NiSiO3 in C2/c; HSE (remark: without scattering by spins); lattice contribution to the a-axis thermal conductivity at 300 K (HSE06 + BTE): 4.08 W/(m·K); κ_L along b at 300 K (BTE, HSE06): 3.30 W/(m·K); phonon thermal conductivity along c at 300 K from Boltzmann transport calculations with the HSE06 hybrid functional: 7.68 W/(m·K); average lattice thermal conductivity without isotope scattering at 300 K from the Boltzmann transport equation using HSE06: 5.12 W/(m·K); κ_ph at 300 K along the most thermally conductive direction, from the BTE at the HSE06 level: 7.94 W/(m·K)
sulvanite Cu₃NbS₄ in P-43m; HSEsol; calculated band gap E_g: 2.64 eV
BaCu2O4 in Cmmm; r²SCAN+U; shear modulus: 28 GPa; elastic modulus (E): 75 GPa
Fe4AlGe in C2/m; r²SCAN; compression modulus: 152 GPa
LaFe2Al10 in Cmcm; G0W0 from r²SCAN; excited-electron lifetime at 2 eV from one-shot GW: 9.9 fs; hot-electron inelastic mean free path at 2 eV calculated with G0W0: 3.2 nm; hot-electron inelastic mean free path at 5 eV calculated with G0W0: 0.8 nm; τ_h at 2 eV (G₀W₀): 5.1 fs; hole IMFP at 2 eV (G0W0): 0.89 nm
UIr2Si2 in I4/mmm, (105) surface; r²SCAN; surface energy per unit area: 1.89 J/m2
Cu2GaBS4 in I-4; r²SCAN+rVV10; calculated density: 4.34 g/cm^3; energy above the lowest-energy combination of other phases: 9 meV atom⁻¹; E_coh per atom: 4.30 eV per atom
As₂S₃ in Pnma; strained cells' stresses (r²SCAN+rVV10); AMSET input longitudinal modulus: 45 GPa
Lu5Re2O12 in C2/m; r²SCAN; shear modulus: 85 GPa; elastic modulus (E): 222 GPa
barium molybdenum oxide Ba₃Mo₂O₉ in C2/c; HSE; V/N: 14.7 Å³ per atom
indium tin sulfide In₂SnS in I-42d; r²SCAN; compression modulus: 43 GPa
pyrochlore Cd₂Ta₂O₇; HSE; calculated smallest direct gap: 4.11 eV; calculated density: 8.27 g/cm^3; energy above the lowest-energy combination of other phases: -24 meV atom⁻¹
CaSn(BO3)2 in R-3, (11-26) surface; r²SCAN; surface energy per unit area: 1.01 J/m2
AgZn5 in P-62m; r²SCAN+rVV10; net spin moment: 0.00 μB/atom
HfAu in P4/nmm, (001) surface; GGA-PBEsol; work function φ: 4.81 eV
RbNbCl6 in C2/c; DD-r²SCANH with spin-orbit coupling; calculated band gap E_g: 4.41 eV